Simulation summary

1. La2Ni4CuB4 (space group C2/m, No. 12): r2SCAN ρ(300 K) 86.2 uOhm cm
2. Sc6O5 (space group C2/m): r2SCAN ρ(300 K) 85.6 uOhm cm
3. Zr2NiSi (space group P21/m, No. 11): r2SCAN ρ(300 K) 58.8 uOhm cm
4. YPd2O4 (space group I41/a, No. 88): r2SCAN ρ(300 K) 33.1 uOhm cm
5. Hf2ZnSb3 (space group P-4m2, No. 115): r2SCAN ρ(300 K) 40.1 uOhm cm
6. Sc2WC2 (space group C2/m, No. 12): PBEsol ρ(300 K) 37.2 uOhm cm
7. HfPd6Sn (space group P4/mmm, No. 123): r2SCAN ρ(300 K) 16.1 uOhm cm
8. Cu3BS4 (space group I-42m, No. 121): PBEsol ρ(300 K) 29.8 uOhm cm
9. Zr4BN3 (space group Pm-3m, No. 221): PBEsol ρ(300 K) 20.5 uOhm cm
10. TbCoSi3 (space group I4mm, No. 107): r2SCAN ρ(300 K) 22.0 uOhm cm
11. Sc2SnP (space group R-3m, No. 166): PBEsol ρ(300 K) 32.3 uOhm cm
12. Hf3Te2 (space group I4/mmm, No. 139): r2SCAN ρ(300 K) 60.7 uOhm cm
13. ScRhH3 (space group Cmcm, No. 63): r2SCAN ρ(300 K) 8.4 uOhm cm
14. Ca2Zn5Ge (space group Cmcm): r2SCAN ρ(300 K) 47.3 uOhm cm
15. Sr3Al2Si2 (space group Immm): r2SCAN ρ(300 K) 55.8 uOhm cm
16. ScNi4In (space group F-43m, No. 216): r2SCAN ρ(300 K) 23.5 uOhm cm
17. Sr2CuGeSi2 (space group Fmmm, No. 69): r2SCAN ρ(300 K) 45.9 uOhm cm
18. RbIn2As2 (space group C2/m, No. 12): PBEsol ρ(300 K) 46.6 uOhm cm
19. WPt2 (space group Immm): r2SCAN ρ(300 K) 16.1 uOhm cm
20. La4P2Br3 (space group P-3m1, No. 164): r2SCAN ρ(300 K) 70.9 uOhm cm
21. Li2BaMg2Ge2 (space group R-3m, No. 166): PBEsol ρ(300 K) 69.8 uOhm cm
22. Sc3CO2 (space group Immm): PBEsol ρ(300 K) 12.3 uOhm cm
23. Tb6As5 (space group C2/m): r2SCAN ρ(300 K) 27.7 uOhm cm
24. CaCu4Ga (space group P-6m2, No. 187): r2SCAN ρ(300 K) 8.8 uOhm cm
25. La3SiTe2 (space group Fddd): r2SCAN ρ(300 K) 34.2 uOhm cm
26. Sc3Se4 (space group Cmmm, No. 65): r2SCAN ρ(300 K) 27.8 uOhm cm
27. TiRhSi (space group Pnma, No. 62): r2SCAN ρ(300 K) 115.1 uOhm cm
28. Nb2C (space group P-3m1): r2SCAN ρ(300 K) 23.3 uOhm cm [observed: Nb2C (hcp, P63/mmc): resistivity = 65 μΩ cm (298 K)]
29. Ti2InC MAX phase: r2SCAN ρ(300 K) 11.8 uOhm cm [observed: resistivity = 20 μΩ cm (300 K)]
30. Ni2TiAl (space group Fm-3m): PBEsol ρ(300 K) 42.1 uOhm cm
31. Sc6Ru5Ag (space group Immm, No. 71): r2SCAN ρ(300 K) 8.4 uOhm cm
32. Sc4SiTe3 (space group R-3m, No. 166): r2SCAN ρ(300 K) 52.0 uOhm cm